Simulation summary

r2SCAN predicts that O bound to the Al vacancy in Al3 Sc1 (space group Pm-3m) (O coordination: 3 Al + 2 Sc) (remark: rough, from a coarse k-mesh) has a V_rel of 3.0 Å³.
HSE06 gives a pair made of a Si interstitial and a substitutional Sb atom (Si_{i}–Sb_{Si}) in Si (charge 0, spin 1/2, about Cs symmetry, nucleus: Sb with 2 Si at 2.45 to 2.47 Å, part of the defect and with the most spin) (remark: the isotropic part lacks core polarization) an A_iso(¹²¹Sb) of -86.4 MHz and a b(¹²¹Sb) (hyperfine convention A∥ = a + 2b) of 321 MHz.
optB88-vdW//r²SCAN+rVV10 gives the reaction [C6H5N]H* + MoCl5 → [C6H5N]MoCl4* + HCl at a full inhibitor layer of aniline (bound by aniline → C6H6N* + H*; 1.7 per nm²), less one molecule per cell, on HfO2 (amorphous, bare surface) (1.19 nm² of surface per supercell) (remark: not checked against measurements; one patch of a glass that a learned potential made; other bonds change too; the reference layer relaxed to a lower form) a ΔE, separated reactants → adsorbed products of -3.04 eV and a ΔE, separated reactants → separated products of -2.00 eV.
harmonic transition-state theory on rev-vdW-DF2 gives the elementary step Ru(acac)(CO)* → Ru(CO)* + acac* over Ru(10-15) (acac: acetylacetonate) (remark: this method missed its lab check on barriers; the barrier may be too low, as DFT didn't follow the whole path) a 200 °C forward rate constant, log10(k/s⁻¹) of 7.3, a 300 °C forward rate constant, log10(k/s⁻¹) of 8.2, a 400 °C forward rate constant, log10(k/s⁻¹) of 8.9 and a base-10 logarithm of the per-site reverse rate constant in s⁻¹ at 300 °C and unit coverages of 7.0.
r²SCAN+rVV10//rev-vdW-DF2 gives the reaction TiI4* + Si* → TiI3* + SiI* on Si/Ti-terminated C54-TiSi2(131) (axes a < b < c) (remark: this method puts whole depositions too far uphill; the surface itself rearranges) a ΔrE for separately adsorbed species of 0.53 eV.
RPBE ΔSCF on r²SCAN+rVV10 geometries gives a Cl atom (bonded to Ta, and to Cu of the surface; one of 4 alike) of intact adsorbed TaCl5 on clean Cu(111) (coverage 1.14 × 10¹⁴ cm⁻²) (remark: its lab check passed, but had no case like this) a Cl 2p3/2 core-level binding energy relative to EF (calibrated against one experimental peak) of 198.75 eV.
LAK on r²SCAN geometries predicts that an O atom (bonded to 2 In, 1 Ga and 1 Zn; 3.64 Å from the defect) at interstitial H (charge -1; as a hydroxyl; nearest metals Zn at 2.4 Å, Ga at 2.4 Å, Ga at 2.5 Å, Ga at 2.6 Å and In at 2.7 Å) in underdense amorphous InGaZnO4 of density 5.53 g/cm³ (remark: such values missed their lab check; a learned potential made the glass; metals trap two of the electrons, and in HSE06 such forms are almost never as stable as charge +1; includes a lasting rearrangement of the glass) has a ¹⁷O C_Q of 2.56 MHz.
HSE06 predicts that a pair made of a missing Zn atom and a N-for-O substitution (VZn–NO) in O1 Zn1 (charge 0, spin 1/2, about C1 symmetry, nucleus: Zn with 4 O at 1.93 to 2.07 Å, 2.9 Å from the atom with the most spin) (remark: this charge is never the stable one; the isotropic part lacks core polarization) has an a_iso(⁶⁷Zn) of 1.44 MHz and an axial component (A∥ − A_iso)/2 of the ⁶⁷Zn hyperfine tensor of 0.53 MHz.
HSE06 predicts that single H adatom on a freestanding 1T-ZrSe2 monolayer (remark: depends on the cell's size; not checked against measurements) has a binding energy of the free neutral atom to the sheet (positive if bound) of 1.25 eV.
ωB97M-V//ωB97X-D3(BJ) predicts that the addition OsO4(g) + HCl(g) → OsO3(OH)Cl(g) has a transmission coefficient κ (Eckart tunneling, highest TS, 100 °C) of 2.1, a transmission coefficient κ (Eckart tunneling, highest TS, 200 °C) of 1.6, a transmission coefficient κ (Eckart tunneling, highest TS, 300 °C) of 1.4 and a transmission coefficient κ (Eckart tunneling, highest TS, 400 °C) of 1.3.
r2SCAN predicts that an O atom (bonded to 2 In and 2 Zn; 3.35 Å from the defect) at interstitial H (charge +1; as a hydroxyl; nearest metals Ga at 2.3 Å, Zn at 2.4 Å, Ga at 2.5 Å, Ga at 2.9 Å and In at 3.3 Å) in amorphous phase of In-Ga-Zn-O with 2:1:2 cation stoichiometry (remark: not checked against measurements; a learned potential made the glass; includes a lasting rearrangement of the glass; without the cell's charged background, about 0.2 eV higher per unit of positive charge; with the core hole its sign may differ) has a ΔEB(O 1s, initial state) with respect to the pristine-film O average of -0.39 eV and a change in the atom's initial-state O 1s binding energy on introducing the defect of 0.01 eV.
r²SCAN with semicore states predicts that an O atom (bonded to 1 In and 2 Zn at 1.90 to 2.16 Å) in amorphous phase of In-Ga-Zn-O with 3:1:2 cation stoichiometry (quenched sample no. 4, free of defects) (remark: such values missed their lab check; a learned potential made the glass) has a ¹⁷O C_Q of 3.06 MHz.
r²SCAN+rVV10 gives a substrate-free ZrO2 film 6 cation layers thick, cut parallel to the (001) plane of the monoclinic P21/c crystal (biaxially strained by -1.5%, no adsorbates) (remark: not checked against measurements) a vertical distance from cation layer 1 to cation layer 2, counted from the surface and averaged over the upper and lower faces of 2.689 Å, a vertical distance from cation layer 2 to cation layer 3, counted from the surface and averaged over the upper and lower faces of 2.683 Å and a vertical distance from cation layer 3 to cation layer 4, counted from the surface and averaged over the upper and lower faces of 2.678 Å.
r²SCAN-D4/SMD//B3LYP-D4 predicts that the reaction H3PO4 + W(O)2(OH)(OW(O)2(OH)) → W(O)2(OH)(OP(O)(OH)2) + W(O)2(OH)2 in aqueous solution (undissociated solutes at 1 mol L⁻¹ in pure water, no explicit solvent molecules) (remark: checked against only a few measurements) has a reaction Gibbs energy ΔrG at 25 °C of 15.7 kJ/mol.
r2SCAN predicts that 12.5 cat.% Si-doped tetragonal HfO2 (P42/nmc), dopants filling adjacent cation planes in turn normal to the polar-phase c axis (σ = 0, Hf28Si4O64 supercell) (remark: the same calculation in r2SCAN+rVV10 missed its lab check; the tetragonal cell is distorted, and is tetragonal only on average) has a mean static dielectric constant at fixed strain of 27.4, a smallest principal static relative permittivity, strain-clamped of 17.5, an ε2^S (static, ε1^S ≤ ε2^S ≤ ε3^S, principal values) of 32.3 and a largest principal low-frequency dielectric constant, clamped (fixed strain) of 32.4.
r²SCAN+rVV10 gives the reaction Br* + H* → HBr(g) (recombinative desorption) at two neighbouring top atoms (Si-Br and Ge-H) on otherwise H-covered Si(111) (1.15 nm² cell) (remark: the saddle may be that of another motion) a d(Br–H) at the TS (bond formed) of 1.43 Å, a transition-state interatomic distance of the Ge–H bond broken in the reaction of 4.59 Å, a transition-state interatomic distance of the Si–Br bond broken in the reaction of 2.74 Å and a lower bound on the imaginary vibrational wavenumber of the transition state of 204 cm-1.